DFT results

With HSE, we obtain for the (As_Ge–v_Ge) defect complex in rutile germanium dioxide (remark: the host may rearrange around As_Ge–v_Ge(0); As_Ge–v_Ge can rearrange into a lower defect) a metastable acceptor level (−/0) above E_v of 1.58 eV and a metastable acceptor level (−/0) below E_c of 2.16 eV.
Calculations on a (011)-oriented MgRh₃ surface in Imm2 (terminated by Rh over Rh and Rh) with r²SCAN yield a WF of 5.27 eV.